Within PBE, NaCl-type gadolinium phosphide is found to have a net magnetic moment μ of 3.50 μ_B/atom.

Au2BiCd [P-6m2] was studied in r2SCAN, where its bulk modulus B_0 equals 86 GPa.

Li2MgNi2O5 [Cm] was studied in r2SCAN, where its net magnetic moment μ equals 0.20 μ_B/atom.

Within r2SCAN, F6Hg2Mn2O [Fd-3m] is found to have a formation energy per atom of -2.13 eV atom⁻¹.

Within r2SCAN+rVV10, LiCuIn2Se4 [I-4] is found to have a net magnetic moment μ of 0.00 μ_B/atom.

Within r2SCAN, O6SeTe [R-3] is found to have a formation energy per atom of -0.55 eV atom⁻¹.

Within HSE06, CoPtF6 [R-3] is found to have a calculated direct band gap of 3.78 eV and a mass density of 5.86 g cm⁻³. In the lab, it shows a density of 6.09 g/cm³ (LiSbF6 type, powder).

Within r2SCAN, FeLaMnS4 [P4/nbm] is found to have an average volume per atom of 22.5 A^3/atom.

Within r2SCAN+U, KNiF6 [R-3m] is found to have a site magnetic moment (max.) of 2.33 μ_B and a μ_0M_s of 0.53 T.

CrF6LiPd [P42nm] was studied in r2SCAN+U, where its average volume per atom equals 11.7 A^3/atom.

Within r2SCAN, Ag4GdLi5 [C2/m] is found to have a site magnetic moment (max.) of 7.17 μ_B, a μ_0M_s of 0.00 T, a modulus of the electron spin polarization P(E_F) of 0.0 % and an E(lowest non-FM order) − E(FM) of -18 meV per magnetic atom.

Within r2SCAN+U, BaMn3O4 [P63mc] is found to have a net magnetic moment μ of 0.00 μ_B/atom.

Within PBEsol, BaLa2Ni2O7 [I4/mmm] is found to have a calculated bandgap energy of 0.00 eV.

Within r2SCAN, Li2Mn2NiO6 [C2/m] is found to have a mass density of 4.54 g cm⁻³ and an E_coh of 4.84 eV atom⁻¹.

Within PBE, PbSeO3 (lead selenite) [Pc] is found to have a net magnetic moment μ of 0.00 μ_B/atom.

BaPd2Zn3 [Cmcm] was studied in r2SCAN, where its average volume per atom equals 19.9 A^3/atom.

B2BaMnO6 [R-3] was studied in r2SCAN+rVV10, where its site magnetic moment (max.) equals 2.52 μ_B, its μ_0M_s equals 0.00 T and its E(lowest non-FM order) − E(FM) equals -1 meV per magnetic atom.

Within r2SCAN, BaCd2Ge2 [I4/mmm] is found to have a formation energy per atom of -0.42 eV atom⁻¹.

As2MnSrZn [P-3m1] was studied in r2SCAN+rVV10, where its site magnetic moment (max.) equals 4.03 μ_B, its μ_0M_s equals 0.00 T and its E(lowest non-FM order) − E(FM) equals -322 meV per magnetic atom.

Within r2SCAN, CsF6In2Rb [F-43m] is found to have a mass density of 4.60 g cm⁻³, a formation energy ΔE_cp relative to the most competing phases of 51 meV per atom and an E_coh of 3.86 eV atom⁻¹.

Within HSE06, KLaSiSe4 [P21] is found to have a calculated direct band gap of 3.13 eV.

CaThMo2O6 [Pmn21] was studied in r2SCAN, where its mass density equals 7.36 g cm⁻³, its formation energy ΔE_cp relative to the most competing phases equals 161 meV per atom and its E_coh equals 6.39 eV atom⁻¹.

Ta4WReTe2 [P4mm] was studied in r2SCAN+rVV10, where its mass density equals 14.26 g cm⁻³, its formation energy ΔE_cp relative to the most competing phases equals 169 meV per atom, its E_coh equals 7.03 eV atom⁻¹ and its density of states at the Fermi energy equals 0.71 per eV per atom.

Within r2SCAN, CeGeIr [Pnma] is found to have a mass density of 11.44 g cm⁻³, an E_coh of 5.90 eV atom⁻¹ and a density of states at the Fermi energy of 0.75 per eV per atom.

Within r2SCAN+U, Fe2La2O7Sr [P42/mnm] is found to have a site magnetic moment (max.) of 3.84 μ_B, a μ_0M_s of 0.00 T and an E(lowest non-FM order) − E(FM) of -278 meV per magnetic atom.

IrPS [P213] was studied in HSE06, where its calculated bandgap energy equals 2.71 eV.

Within r2SCAN+U, F12Fe2K3Rb3 [Ia-3d] is found to have a formation energy per atom of -2.87 eV atom⁻¹.

Within r2SCAN, KMn2N2 [I4/mmm] is found to have a calculated bandgap energy of 0.00 eV.

Hg3ITe [C2/m] was studied in vdW-DF-cx, where its net magnetic moment μ equals 0.00 μ_B/atom.

Within r2SCAN+rVV10, Cu2HfSe4Tl2 [C222] is found to have an average volume per atom of 24.7 A^3/atom.

MoNi2O6 [P-31m] was studied in r2SCAN+U, where its site magnetic moment (max.) equals 1.20 μ_B, its μ_0M_s equals 0.27 T, its modulus of the electron spin polarization P(E_F) equals 100 % and its E(lowest non-FM order) − E(FM) equals 13 meV per magnetic atom.

GeO2 (germanium dioxide) [P-31m] was studied in rev-vdW-DF2, where its mass density equals 3.48 g cm⁻³ and its formation energy ΔE_cp relative to the most competing phases equals 152 meV per atom. As measured, GeO2 (phase not stated) has a density of 4.228 g/cm³ (given as specific gravity).